cubic KTl2AlF6 (space group No. 225); DFT-r2SCAN (remark: without LO-TO splitting); top optical phonon: 579 cm⁻¹
Zr2BC (space group Amm2); rev-vdW-DF2; energy of formation: -0.53 eV per atom
orthorhombic TaMo3CN (space group No. 44); DFT-r2SCAN; lattice constant a: 4.305 Å; lattice constant b: 4.327 Å; lattice constant c: 8.002 Å; density: 11.03 g/cm³; mean distance to the nearest neighbour: 2.092 Å
hexagonal Mo6GeSi2 (space group No. 189); DFT-PBEsol; energy of formation: -0.20 eV per atom
tetragonal PtPdAgAl (space group No. 99); r2SCAN+SOC; density of states within about 0.2 eV of the Fermi level: 0.253 states/eV per atom; mean Fermi velocity: 9.637 10⁵ m/s
SrCaFe4Ge4 (space group Cmmm); HSEsol; calculated band gap: 0.00 eV
delafossite silver aluminate (space group No. 166), +0.8% biaxial strain in the (0001) plane; r2SCAN0; calculated smallest direct gap: 5.249 eV
Mg4TeS3 (space group P-43m); vdW-DF3-opt2; mean electron mass: 0.29 electron masses
CdZnSn2Sb4 (space group I-4), at 4.5 GPa; PET-OMat-S (machine-learned potential); volume: 31.4 Å³ per atom
cubic CuNiP (space group No. 216); RPA@r2SCAN; energy of formation: -0.18 eV per atom
rhombohedral In3Ga2N5 (space group No. 160); DFT-HSE06; mean electron mass: 0.10 electron masses
Cu (space group Fm-3m), +1.5% biaxial strain in the (110) plane; r2SCAN+D3(BJ); density of states within about 0.2 eV of the Fermi level: 0.284 states/eV per atom; mean Fermi velocity: 11.43 10⁵ m/s; Drude plasma energy (mean over directions): 9.286 eV; resistivity times mean free path, ρλ (mean over directions): 6.557 10⁻¹⁶ Ω m²; energy relative to the unstrained cell: 5.088 meV/atom; mean in-plane stress, positive in tension: 4.528 GPa [measured: unstrained Cu (Fm-3m): plasma energy 9.3 eV (bulk, Drude parameter)]
tetragonal LaLuCu2O2Te2 (space group No. 99); DFT-PBEsol (remark: doubtful); mean electronic relative permittivity: 9.740; long-wavelength refractive index (mean over directions): 3.121
orthorhombic HfSnO4 (space group No. 65), at 7.5 GPa; DFT-r2SCAN; longest distance from O to its first shell of neighbours: 2.061 Å; change in volume: -3.145 %
rhombohedral AuB4 (space group No. 166); optB88-vdW; density of states within about 0.2 eV of the Fermi level: 0.314 states/eV per atom
tetragonal RbKCa2Sb2 (space group No. 99); PET-OMat-S (machine-learned potential); elastic constant C44: 6.28 GPa; Poisson's ratio (Hill average): 0.283; longitudinal speed of sound in a polycrystal: 3.163 km/s; transverse speed of sound in a polycrystal: 1.740 km/s; elastic Debye temperature: 167.9 K
cubic TiPtCu4 (space group No. 216); DFT-PBEsol; volume: 12.5 Å³ per atom
MoSi2-type Ti2Pd (space group I4/mmm); BEEF-vdW; energy of formation: -0.42 eV per atom
rhombohedral Zn4SSe2Te (space group No. 160); DFT (LDA); energy of formation: -0.55 eV per atom
orthorhombic VNO2F6 (space group No. 65), at 1 GPa; r2SCAN+D3(BJ) (remark: without LO-TO splitting); top optical phonon: 2455 cm⁻¹
tetragonal ZrTaAg (space group No. 129); AM05; density of states within about 0.2 eV of the Fermi level: 0.877 states/eV per atom
rhombohedral BaSrBiTaO6 (space group No. 146); DFT-r2SCAN; density: 7.678 g/cm³; mean distance to the nearest neighbour: 2.142 Å; lattice constant a: 6.053 Å; lattice constant c: 14.54 Å; mean distance from Ba to its 3 nearest neighbours: 2.663 Å; mean distance from Sr to its 3 nearest neighbours: 2.541 Å
rhombohedral InAl4P5 (space group No. 160); DFT-r2SCAN; hole mass (harmonic mean over directions): 0.390 m_e
cubic TiAg2In (space group No. 225); DFT-PBEsol; density of states within about 0.2 eV of the Fermi level: 0.582 states/eV per atom; mean Fermi velocity: 3.823 10⁵ m/s; shear modulus (Hill average): 26.56 GPa; Young's modulus (Hill average): 74.19 GPa; elastic constant C11: 122.9 GPa; elastic constant C12: 118.3 GPa